First-principles data

CsSH (I4/m), (101) surface
functional: r2SCAN+rVV10
E_surf: 0.3 J m-2

tetragonal ordered In0.0625Ga0.6875Al0.25P (No. 121)
functional: r2SCANh
total magnetic moment per atom: 0.0 Bohr magnetons per atom

YTa3N6 (P21/m), (10-2) surface
functional: DFT (r2SCAN)
E_surf: 1.2 J m-2

HfTi3N2 (Amm2), interstitial N
functional: DFT (r2SCAN)
binding energy for single-N insertion: 2.93 eV
relaxation volume Ω_rel of an interstitial nitrogen atom: 1.6 Å3
change in the cell's net magnetic moment due to a single nitrogen interstitial: 0.00 μ_B

triclinic BaCd8Hg3S12 (No. 1)
functional: HSEsol
theoretical band gap with SOC: 1.63 eV
ρ: 5.43 g/cm3
energy relative to competing phases: 54 meV/atom

TlAuTe3 (C2/c)
functional: r2SCAN+rVV10
ρ: 8.08 g/cm3
energy relative to competing phases: 28 meV/atom
cohesive energy: 2.83 eV per atom

tetragonal AgAlCd2S4 (No. 121)
functional: DFT (PBEsol)
theoretical direct band gap: 1.28 eV

orthorhombic BaCuSe3Y (No. 63), (130) slab
functional: r2SCAN+rVV10
ionisation energy: 4.2 eV

cubic Cu7La8O24Y (No. 221)
functional: r2SCAN+U
ρ: 7.10 g/cm3
energy relative to competing phases: 104 meV/atom
electronic density of states at the Fermi level N(EF): 0.06 per eV per atom

rhombohedral ordered Ga0.5Al0.5Sb (No. 160), (11-20) slab
functional: r2SCAN+rVV10
EA (semi-local DFT): 3.95 eV
ionization potential (semilocal DFT): 4.81 eV

orthorhombic AlMn2Rh3 (No. 65)
functional: DFT (r2SCAN)
total magnetic moment per atom: 0.0 Bohr magnetons per atom

monoclinic In10S14Sn (No. 6)
functional: G0W0 with the Bethe-Salpeter equation (from r2SCAN)
remark: estimated for the indirect exciton, with the direct one at 1.87 eV
theoretical optical gap E_opt from G_0W_0 plus the Bethe-Salpeter equation: 1.65 eV